Calculated properties

At the r2SCAN+rVV10 level, vacancy-ordered double perovskite rubidium hexachlorozirconate shows a bulk modulus of 18 GPa.
At the r2SCAN+rVV10 level, KMn₂Cd₂P₃ (R3m, #160) shows a volume of 22 Å³ per atom.